Simulation summary

B2GP-PLYP-D3(BJ)//ωB97X-D3(BJ) run on dissociative attachment process e + MoO2(NH2) → O⁻ + MoO(NH2) in the gas phase (remark: not checked against measurements) finished: thermochemical threshold energy at 0 K = 5.43 eV
CCSD(T)//ωB97X-D3(BJ) run on gas-phase dissociative electron attachment e⁻ + AlMe2(SiH3) → AlMe2 + SiH3⁻ (remark: not checked against measurements) finished: thermochemical threshold energy at 0 K = 1.67 eV
PBE0-D3(BJ)//ωB97X-D3(BJ) run on W(C2H4)(CO)4⁻ formation from gaseous W(C2H4)(CO)5 by electron-induced dipolar dissociation with loss of CO⁺ (remark: not checked against measurements) finished: thermochemical threshold energy at 0 K = 13.90 eV
B2GP-PLYP-D3(BJ)//ωB97X-D3(BJ) run on the gas-phase dissociative ionization e⁻ + RhCp(NH3) → RhCp + NH3⁺ + 2 e⁻ (remark: not checked against measurements) finished: thermochemical threshold energy at 0 K = 11.15 eV
ωB97M-V//ωB97X-D3(BJ) run on gas-phase ion-pair formation e⁻ + P(vinyl)3 → P(vinyl)2⁺ + C2H3⁻ + e⁻ (remark: not checked against measurements) finished: thermochemical threshold energy at 0 K = 9.78 eV
PBE0-D3(BJ)//ωB97X-D3(BJ) run on the gas-phase dissociative electron attachment e⁻ + Hf(SH)3 → Hf(SH)2⁻ + SH (remark: not checked against measurements) finished: thermochemical threshold energy at 0 K = 2.79 eV
PBE0-D3(BJ)//ωB97X-D3(BJ) run on gas-phase electron-impact dissociative ionization ZrCl3(OAc) + e⁻ → OAc⁺ (rearranged) + ZrCl3 + 2e⁻ (remark: not checked against measurements) finished: thermochemical threshold energy at 0 K = 12.98 eV
B2GP-PLYP-D3(BJ)//ωB97X-D3(BJ) run on gas-phase ion-pair formation e⁻ + TiF4(NHMe2) → TiF3(NHMe2)⁺ + F⁻ + e⁻ (remark: not checked against measurements) finished: thermochemical threshold energy at 0 K = 8.83 eV
PBE0-D3(BJ)//ωB97X-D3(BJ) run on the gas-phase dissociative electron attachment e⁻ + HfCl(OH) → Hf(OH) + Cl⁻ (remark: not checked against measurements; the spin-orbit correction may lower a closed shell slightly too much) finished: thermochemical threshold energy at 0 K = 1.57 eV
ωB97M-V//ωB97X-D3(BJ) run on gas-phase dissociative electron attachment e⁻ + GeMe2 → GeMe + CH3⁻ (remark: not checked against measurements; a structure keeps a stray imaginary mode) finished: thermochemical threshold energy at 0 K = 2.68 eV
r2SCAN-D4//ωB97X-D3(BJ) run on electron-induced cleavage of a free Mo(SiH3)F5 molecule into neutral MoF5, the SiH3⁺ fragment ion and 2 outgoing electrons (remark: not checked against measurements) finished: thermochemical threshold energy at 0 K = 9.38 eV
ωB97M-V//ωB97X-D3(BJ) run on gas-phase EI fragmentation FeOF + e⁻ → [FeO]⁺ + F + 2e⁻ (remark: not checked against measurements; a ground state's spin is unsure) finished: thermochemical threshold energy at 0 K = 13.58 eV
B2GP-PLYP-D3(BJ)//ωB97X-D3(BJ) run on gas-phase dissociative ionization e⁻ + CH2C≡CH → CH2C + CH⁺ + 2 e⁻, parent molecule: propargyl radical (remark: not checked against measurements) finished: thermochemical threshold energy at 0 K = 17.61 eV
B2GP-PLYP-D3(BJ)//ωB97X-D3(BJ) run on gas-phase dissociative electron attachment e⁻ + MoO2MeCl → MoO2Me⁻ + Cl (remark: not checked against measurements; a ground state's spin is unsure) finished: thermochemical threshold energy at 0 K = 2.95 eV
r2SCAN-D4//ωB97X-D3(BJ) run on dissociative ionization of gaseous Mo(CO)3(PF3) to Mo(CO)2(PF3)⁺ + CO + 2e⁻ by electron impact (remark: not checked against measurements) finished: thermochemical threshold energy at 0 K = 9.87 eV
PBE0-D3(BJ)//ωB97X-D3(BJ) run on dissociative ionization of gaseous Mo(CO)2(NO) to Mo(CO)(NO)⁺ + CO + 2e⁻ by electron impact (remark: not checked against measurements) finished: thermochemical threshold energy at 0 K = 8.97 eV
CCSD(T)//ωB97X-D3(BJ) run on gas-phase dissociative electron attachment e⁻ + BH(NEtMe) → B(NEtMe) + H⁻ (remark: not checked against measurements) finished: thermochemical threshold energy at 0 K = 2.18 eV
ωB97M-V//ωB97X-D3(BJ) run on gas-phase dissociative ionization e⁻ + Ta(NtBu)F3 → Ta(NtBu)F2⁺ + F + 2 e⁻ (remark: not checked against measurements) finished: thermochemical threshold energy at 0 K = 14.36 eV
CCSD(T)//ωB97X-D3(BJ) run on gas-phase dissociative electron attachment e⁻ + GeMe2Et → GeMe2⁻ + C2H5 (remark: not checked against measurements) finished: thermochemical threshold energy at 0 K = 1.38 eV
r2SCAN-D4//ωB97X-D3(BJ) run on gas-phase dissociative ionization e⁻ + TaCl5(SMe2) → TaCl5⁺ + Me2S + 2 e⁻ (remark: not checked against measurements) finished: thermochemical threshold energy at 0 K = 10.99 eV
PBE0-D3(BJ)//ωB97X-D3(BJ) run on gas-phase dissociative electron attachment e⁻ + GaEtCl2 → GaCl2⁻ + C2H5 (remark: not checked against measurements) finished: thermochemical threshold energy at 0 K = -0.07 eV
CCSD(T)//ωB97X-D3(BJ) run on gas-phase EI fragmentation TiH2 + e⁻ → [TiH]⁺ + H + 2e⁻ (remark: not checked against measurements) finished: thermochemical threshold energy at 0 K = 9.35 eV
PBE0-D3(BJ)//ωB97X-D3(BJ) run on O-loss channel forming CF2⁻ in DEA to gaseous COF2 (remark: not checked against measurements) finished: thermochemical threshold energy at 0 K = 6.58 eV
ωB97M-V//ωB97X-D3(BJ) run on dissociative attachment process e + InCl2I → I⁻ + InCl2 in the gas phase (remark: not checked against measurements) finished: thermochemical threshold energy at 0 K = -0.36 eV
r2SCAN-D4//ωB97X-D3(BJ) run on the gas-phase dissociative electron attachment e⁻ + MoO2(OH) → MoO(OH) + O⁻ (remark: not checked against measurements) finished: thermochemical threshold energy at 0 K = 5.04 eV
r2SCAN-D4//ωB97X-D3(BJ) run on process e⁻ + Zn(OAc)2 → Zn(OAc) + OAc⁻ (dissociative attachment, gas phase) (remark: not checked against measurements) finished: thermochemical threshold energy at 0 K = 1.22 eV
r2SCAN-D4//ωB97X-D3(BJ) run on the gas-phase ion-pair formation e⁻ + SnCl3(OMe) → SnCl2(OMe)⁺ + Cl⁻ + e⁻ (remark: not checked against measurements) finished: thermochemical threshold energy at 0 K = 8.32 eV
ωB97M-V//ωB97X-D3(BJ) run on the gas-phase ion-pair formation e⁻ + PO2F → PO2⁺ + F⁻ + e⁻ (remark: not checked against measurements) finished: thermochemical threshold energy at 0 K = 12.62 eV
PBE0-D3(BJ)//ωB97X-D3(BJ) run on electron-induced heterolysis YO(OH) → YO⁺ + OH⁻ in the gas phase (remark: not checked against measurements) finished: thermochemical threshold energy at 0 K = 9.00 eV
CCSD(T)//ωB97X-D3(BJ) run on gas-phase dissociative electron attachment e⁻ + ZrCl3(OMe) → ZrCl3⁻ + OCH3 (remark: not checked against measurements; a ground state's spin is unsure) finished: thermochemical threshold energy at 0 K = 3.67 eV
r2SCAN-D4//ωB97X-D3(BJ) run on gas-phase dissociative electron attachment e⁻ + MoCl3(NEtMe) → MoCl2(NEtMe)⁻ + Cl (remark: not checked against measurements) finished: thermochemical threshold energy at 0 K = 2.44 eV
ωB97M-V//ωB97X-D3(BJ) run on the gas-phase dissociative ionization e⁻ + NHtBu → NtBu⁺ (rearranged) + H + 2 e⁻, parent molecule: tert-butylaminyl radical (remark: not checked against measurements) finished: thermochemical threshold energy at 0 K = 9.64 eV